Calculations on a CaF2-type UN₂(111) slab (9.0 Å film) with rSCAN (remark: doubtful: it includes the strain energy of another functional's geometry) yield a surface energy γ of 1.11 J/m².

With PET-OMAD-S (machine-learned potential), we obtain for a Nb₂Te₃(100) slab in C2/m (18.6 Å film) a surface energy γ of 0.15 J/m².

Calculations on a neutral Fe vacancy (12-fold site) in ZrFe6P4 in P-6m2 (33-atom cell, from the pure elements) with HSE06 hybrid DFT (remark: doubtful: it includes the strain energy of another functional's geometry) yield a formation energy of 0.36 eV.

Calculations on Fe substituting for Pd (Fe_Pd) (site 2 of 2) in Pd₃PtTe₈ in P3̄m1 (1 in 9) with vdW-DF2 yield a DOS near EF (about ±0.4 eV) of 0.501 states/eV per atom.

Calculations on Cd substituting for Ge (Cd_Ge) (6-fold site) in Al₆Ge₅ in R3̄c (1 in 20) with DFT (PBEsol) yield a substitution energy E_sub of 1.23 eV.

With r2SCAN meta-GGA, we obtain for the neutral Te vacancy (V_Te) (3-fold site) in AlCr₄Te₈ in F4̄3m (26-atom cell, from the pure elements) a formation energy of 1.50 eV.

Calculations on an ultrathin sheet of SbS₂ in C2/m (1 layer) with HISS yield a calculated energy band gap of 2.40 eV.

With r2SCAN meta-GGA, we obtain for an ordered SrSe₀.₈Te₀.₂(100) slab in I4/m (9.9 Å film) a surface energy γ of 0.55 J/m².

Calculations on neutral interstitial O (Oᵢ) in Co₃YLa₇ in P3 (33-atom cell, from the pure elements) with mBEEF (remark: doubtful: it includes the strain energy of another functional's geometry) yield a formation energy of -5.84 eV.

Calculations on ZnPbO₂ in P4mm with r2SCAN meta-GGA (remark: doubtful: it includes the strain energy of another functional's geometry) yield an E_f of -1.28 eV per atom.

Calculations on ZnGeN₂ in R3m with HSE06 hybrid DFT yield a calculated Eg^dir of 0.528 eV. Experiment gives ZnGeN2 (Pna21) a band gap of 3.2 eV.

Calculations on Ni₂HfSi₂ in I4/mmm with optPBE-vdW yield a DOS near EF (about ±0.4 eV) of 0.570 states/eV per atom.

With DFT (PBEsol), we obtain for the (11-20) surface of InSnBr3 in R3c (4.0 Å film) a VBM depth below vacuum of 5.75 eV.

Calculations on the neutral La vacancy (V_La) (next to 3 Bi and 3 Te) in Bi₃SnLa₈Te₄ in R3̄m (32-atom cell) with r2SCAN meta-GGA yield a DOS near EF (about ±0.4 eV) of 0.299 states/eV per atom.

With HSE06 hybrid DFT, we obtain for an ordered In₀.₄Ga₀.₆P(100) slab in I4̄m2 (4.0 Å film) a calculated energy band gap of 2.26 eV. Measurements on In0.4Ga0.6P (alloy, F-43m) find a band gap of 1.85 eV (approximate, 30-35 nm film made by In ion implantation into GaP(111) and annealing).

Calculations on a Cu₄Pt₇(010) slab in P1̄ (9.2 Å film) with r2SCAN meta-GGA yield a calculated energy band gap of 0.00 eV.

Calculations on O substituting for Cl in Rb2LiLuCl6 in Fm-3m (1 in 24) with r2SCAN+D3(BJ) yield a total magnetic moment per cell of 1 Bohr magnetons and a highest spin moment of any atom of 0.812 Bohr magnetons.

With r2SCAN+D3(BJ), we obtain for a neutral Zr vacancy (site 1 of 2) in Zr4NbC5 in R-3m (30-atom cell) a DOS near EF (about ±0.4 eV) of 0.234 states/eV per atom.

With HISS, we obtain for a Cu₄Pd₄Mn(100) slab in I4/mmm (7.9 Å film) a net magnetic moment μ of 0.55 μB per atom.

With HSE12s, we obtain for neutral interstitial B (Bᵢ) in Al₁₁Co in P3̄m1 (48-atom cell) a DOS near EF (about ±0.4 eV) of 0.332 states/eV per atom, a spin polarization near the Fermi level of 4.26 % and a highest spin moment of any atom of 1.867 Bohr magnetons.

Calculations on neutral interstitial H (Hᵢ) in Al₇P₃As₄ in P1 (28-atom cell) with AM05 yield a calculated maximum bandgap in the neighbourhood of the Fermi energy of 1.084 eV and a calculated highest occupied to lowest unoccupied eigenvalue gap of 0.000 eV.

With HISS+SOC, we obtain for a CsBr₃(010) slab in Pnma (9.8 Å film) a calculated energy band gap of 3.63 eV.

With PBEsol+DMFT, we obtain for an Au₃Mn(100) slab in I4/mmm (4.0 Å film) a calculated energy band gap of 0.00 eV.

With MS1, we obtain for a neutral O vacancy (site 2 of 3) in KAl2NbO6 in C2/c (40-atom cell, from the pure elements) (remark: doubtful: it includes the strain energy of another functional's geometry) a formation energy of 6.45 eV.